Computed values

Compound	Space group	System	Method	Remark	Result
Ba2CoNi3P8	P-4m2	-	DFT-LDA	-	computed band gap 0.0 eV
Y₃RuPb₃Ge₂	P6̄2m	at the lattice parameters of Y₃RuGa₃Ge₂	optB88-vdW	doubtful	average DOS within approximately ±0.2 eV of the Fermi level 0.454 states/eV per atom
ZrAl₂N	Cmmm	-	hybrid DFT (HSE06)	-	average DOS within approximately ±0.2 eV of the Fermi level 0.324 states/eV per atom
ScGe₂BiTe₅	P3m1	under biaxial strain of -1% in the (0001) plane	r2SCAN+rVV10	-	volume 29 Å3/atom
Nb₁₀Pb₇	P3̄1m	under biaxial strain of -0.8% in the (0001) plane	r2SCAN-L	-	average DOS within approximately ±0.4 eV of the Fermi level 0.653 states/eV per atom
Ba₂FeNi₃P₈	P4̄m2	-	DFT-LDA	-	net magnetic moment μ 0.1 μB per atom
Be₂C₃	Pnnm	-	hybrid DFT (HSE06)	-	computed direct band gap 3.102 eV; mh* (harmonic average over directions) 0.853 m_0
Hf₂Pt₂Co₂ZnGa	P4̄m2	at p = 6 GPa	DFT (r2SCAN)	doubtful: it relaxed to a cell whose proportions differ from the given one's by over 8%	volume 15 Å3/atom
Zr₃S₂Te₂Se₂	P1	P1 site ordering, fraction of unlike pairs = 60%	rev-vdW-DF2	-	computed band gap 0.0 eV
NbMnAl	P63/mmc	-	DFT-LDA	without LO-TO splitting	maximum zone-center phonon frequency (no LO-TO splitting) 357 cm^-1
Hf₂PtS₂Se₄	Cm	-	LAK	doubtful	mh* (harmonic average over directions) 0.453 m_0
1T-silicon ditelluride	-	+1.5% strain applied along the [112̄0] axis	rVV10	-	volume 29 Å3/atom
TbTeF	P4/nmm	-	MS-B86bl	doubtful: the cells may be in different spin or electronic states, so their differences needn't come from the stated change	average DOS within approximately ±0.2 eV of the Fermi level 1.343 states/eV per atom
xenon(II) fluoride	I4/mmm	uniaxial ε_[001] = +1.5%, ε⊥ = 0	DFT-LDA	-	mh* (harmonic average over directions) 1.158 m_0; strain energy 0.470 meV per atom; σ (uniaxial, tension positive) 0.964 GPa
silicon(II) sulfide	C2/m	-	rVV10	-	volume 24 Å3/atom
barium hexafluorostannate	Fm3̄m	-	DFT (PBEsol)	-	volume 23 Å3/atom